DFT results

manganese aluminum germanide (Mn3Al2Ge) (P4/mmm)
functional: r2SCAN
theoretical VBM–CBM gap: 0.0 eV

CaAg6Cd6 (Immm)
functional: r2SCAN+rVV10
theoretical VBM–CBM gap: 0.0 eV

thulium aluminium borate (R32)
functional: HSE06
remark: 4f levels left out
theoretical VBM–CBM gap: 7.6 eV

lead zirconium oxide (PbZrO4) (P2/c)
functional: HSE06
theoretical VBM–CBM gap: 3.3 eV

beryllium palladium selenide (Be35PdSe36) (Cm)
functional: HSE06
theoretical VBM–CBM gap: 1.2 eV

sodium gallium phosphide (NaGaP) (C2/m)
functional: HSE06
theoretical VBM–CBM gap: 1.1 eV

SmBiOS2 (P4/nmm)
functional: HSE06
remark: 4f levels left out
theoretical VBM–CBM gap: 1.1 eV

Pb3(BO3)2 (C2/m)
functional: G0W0 with spin-orbit coupling
theoretical VBM–CBM gap: 4.2 eV

cesium palladium sulfide (Cs2Pd3S4) (Fmmm)
functional: HSE06
theoretical VBM–CBM gap: 2.4 eV

hafnium tin oxide (HfSnO4) (P2/c)
functional: DD-r2SCANH with spin-orbit coupling
theoretical VBM–CBM gap: 6.3 eV

intermetallic Cu3Ag2 (P4/m)
functional: r2SCAN
theoretical VBM–CBM gap: 0.0 eV

calcium zinc oxide (Ca4ZnO5) (I4)
functional: HSE06
theoretical VBM–CBM gap: 5.0 eV

potassium tin arsenide (KSn3As3) (Pnma)
functional: an optimally tuned hybrid with spin-orbit coupling
theoretical VBM–CBM gap: 0.9 eV

SmOI (P4/nmm)
functional: HSE06+D3
remark: 4f levels left out
theoretical VBM–CBM gap: 4.6 eV

barium beryllium tin oxide (Ba7BeSn12O32) (Cm)
functional: r2SCANh
theoretical VBM–CBM gap: 3.4 eV

Sc4BSe3 (Cmmm)
functional: r2SCAN
theoretical VBM–CBM gap: 0.0 eV